Calculated properties

Within GGA-PBE, NiAl4 (C2/m, No. 12) (under 15 GPa) is found to have an atomic volume of 13.1 Å^3/atom.
CoCd3O4 (Pm) was studied in GGA-PBEsol, where its magnetization M equals 0.00 μ_B/atom.
A sheet of GeBi2Te4 (-0.5% uniaxial strain in its plane, at right angles to a shortest lattice vector) was studied in GGA-PBE, where its avg. NN distance rNN equals 3.037 Å, its thickness t measured between outermost atomic centres equals 11.37 Å, its shortest Ge–X distance (X in the first shell) equals 2.853 Å, its first-shell Ge bond distance (max.) equals 2.861 Å and its in-plane transverse strain equals 0.126 %.
Within r²SCAN, FeGeSi (Cmmm) (-3% biaxial strain in the (001) plane) is found to have a D(E) averaged from about 0.4 eV below to about 0.4 eV above EF of 0.316 states/eV per atom, a spin polarization P close to the Fermi level of -16.60 % and a maximum site-projected spin moment of 1.405 Bohr magnetons.
Within DFT-LDA, alpha-BeCl2 (Ibam, No. 72) is found to have a hole effective mass mh* harmonically averaged over directions of 2.556 m_e.
Nb2MoVO8 (Pm, No. 6) was studied in GGA-PBEsol, where its D(E) averaged from about 0.4 eV below to about 0.4 eV above EF equals 0.519 states/eV per atom, its spin polarization P close to the Fermi level equals 17.99 % and its maximum site-projected spin moment equals 1.363 Bohr magnetons.
Within r2SCAN+rVV10, TiSnS3Se (P3m1, No. 156) is found to have a Voigt–Reuss–Hill shear modulus of 24.07 GPa, an aggregate Young's modulus Y (VRH) of 59.41 GPa, a C11 of 138.1 GPa, a C12 of 33.78 GPa and a C13 of 11.05 GPa.
WMo7N8 (P2/m, No. 10) was studied in GGA-PBE, where its D(E) averaged from about 0.4 eV below to about 0.4 eV above EF equals 0.410 states/eV per atom.